Computed values

r2SCAN molecular dynamics run on amorphous Si3N4 with NH2 and NH (rearranged configuration), one impact of a neutral 25 eV O atom, 0 K slab, normal-incidence trajectory whose line lies 1.12 Å from N 4.2 Å under the top and 0.41 Å from Si 5.2 Å under the top (remark: not checked against measurements; one trajectory, not a mean; a learned potential made the glass) finished: relaxed depth of the O that stays, relative to the highest host atom, positive downward = 4.0 Å, number of the slab's bonds left broken between the atoms that remain, after relaxing = 1, bond formation count in the slab between the remaining atoms, after relaxing = 0.00